At the DFT-PBEsol level, the (101) Au1 Co2 Zr2 surface (P4/mbm, no. 127) (10.3 Å thick) shows a work function of 3.71 eV.

According to MS1, S incorporated on the Cl sublattice (S_Cl) in a sheet of Cl1 Sb1 Se1 (1/12 substitution) (remark: doubtful) has a work function of 5.76 eV.

At the DFT-PBEsol level, the (100) As2 Co1 La1 Ni1 surface (I-4m2, no. 119) (4.1 Å thick) shows a mean distance to the nearest neighbour of 2.362 Å, a distance between the film's outermost nuclei of 3.707 Å and a shortest distance between two atoms of 2.256 Å.

According to evGW0@r²SCAN, Ta substituting for Cu in CuBC4N4 (P-43m) (1 in 4) (remark: doubtful) has a calculated widest gap near the Fermi level of 2.155 eV.

At the DFT (r2SCAN) level, Cr incorporated on the Mo sublattice (Cr_Mo) in Cl6 Mo1 Na3 (P-31c, no. 163) (1/4 substitution) shows a calculated widest gap near the Fermi level of 1.579 eV and a calculated gap between filled and empty levels of 1.579 eV.

According to DFT (r2SCAN), Cr1 Fe4 Rh1 (F-43m, no. 216) has a density of states within about 0.4 eV of the Fermi level of 0.935 states/eV per atom, a spin polarisation near the Fermi level of 40.84 % and a largest spin moment on one atom of 3.208 μB.

According to hybrid DFT (HSE06), the (010) Cd4 Se1 Te4 Zn1 surface (Cm, no. 8) (6.7 Å thick) has an electron affinity of 3.51 eV.

Measurements on Al3 Zr5 (phase not stated) find a work function of 3 eV (1550 K, approximate). According to hybrid DFT (HSE06), the (101) Al3 Zr5 surface (I4/mcm, no. 140) (12.0 Å thick) has a work function of 3.73 eV.

At the DFT (r2SCAN) level, Nb1 O4 Sc1 (C2/m, no. 12) shows a volume of 13.7 Å³ per atom.

According to hybrid DFT (HSE06), the (110) In1 Pt1 Zn1 surface (F-43m, no. 216) (8.7 Å thick) (remark: doubtful: it includes the strain energy of another functional's geometry) has a surface energy of 0.93 J/m².

At the PBEsol+DMFT level, a neutral Fe-on-Mo antisite (Fe_Mo) in Fe4 Mo1 (I4/m, no. 87) (simulation box of 25 atoms) shows a largest lasting moment of a d shell in the paramagnet of 1.685 μB and a largest instantaneous moment of a d shell of 2.318 μB.

According to DFT (r2SCAN), a neutral O monovacancy (V_O) (site 1 of 4) in Cu1 Mg7 O8 (P4/mmm, no. 123) (simulation box of 64 atoms) has a density of states within about 0.4 eV of the Fermi level of 0.108 states/eV per atom.

At the r²SCAN+SOC level, LaIr2SnGe (P4/nmm) shows a density of states within about 0.4 eV of the Fermi level of 0.531 states/eV per atom.

At the BEEF-vdW level, N1 O1 Sc2 (C2/c, no. 15) (remark: doubtful: it includes the strain energy of another functional's geometry) shows an energy of formation of -2.52 eV per atom.

At the DFT-PBEsol level, In substituting for Ga in YCoGa (P31m) (1 in 9) (remark: doubtful: the cells may differ in a second way, such as a distortion that only some of them made, so their differences needn't come from the stated change) shows a substitution energy of 0.48 eV.

At the HSEsol level, Mg1 Pb2 Se5 Sn2 (Imm2, no. 44) shows a mean electron mass of 0.18 electron masses.

According to r²SCAN+D3(BJ), Mo4 S8 Se2 Ti1 (Cm, no. 8) has a mean spacing of the layers of 6.111 Å.

According to rMS-RPBEl, a neutral Al-on-Ga antisite (Al_Ga) in a sheet of Al1 Ga1 Se3 (simulation box of 60 atoms) has a calculated widest gap near the Fermi level of 2.444 eV and a calculated gap between filled and empty levels of 2.444 eV.

At the r²SCAN+SOC level, Pd incorporated on the Ag sublattice (Pd_Ag) in Ag1 Ga1 Sc1 (P-6m2, no. 187) (16.7% Pd doping) shows a density of states within about 0.4 eV of the Fermi level of 0.565 states/eV per atom.

According to DFT (r2SCAN), P substituting for S (site 3 of 4) in NbS2 (P-6m2) (1 in 24) has a density of states within about 0.4 eV of the Fermi level of 0.691 states/eV per atom.

At the vdW-DF3-opt1 level, Si incorporated on the Ge sublattice (Si_Ge) in Al4 Co1 Ge2 Sc2 (I4/mmm, no. 139) (1/8 substitution) (remark: doubtful: it includes the strain energy of another functional's geometry) shows a substitution energy of 0.18 eV.

At the DFT (r2SCAN) level, the (110) surface of RhPd8 (I4/mmm) (11.6 Å film) shows a density of states within about 0.2 eV of the Fermi level of 2.084 states/eV per atom.

According to DFT-PBEsol, Li substituting for Zn (site 3 of 3) in MgZn3S3Te (Pm) (16.7% Li) (remark: doubtful) has a calculated widest gap near the Fermi level of 0.886 eV.

At the DFT-PBEsol level, Co11 Pb3 Si2 (P4/mmm, no. 123) shows a net moment of 0.57 μB per atom.